First-principles data

SrCa₃Ag₃Pd (Pmm2, orthorhombic) was studied in MACE-MPA-0 (machine-learned potential), where its transverse wave speed cT in a polycrystalline solid equals 1.792 km/s and its Debye temperature ΘD from the average sound velocity equals 200.9 K.